Simulation summary

According to HSE12s, the (100) surface of YZrGe (space group P4/nmm) (16.5 Å film) has a calculated band gap of 0.00 eV.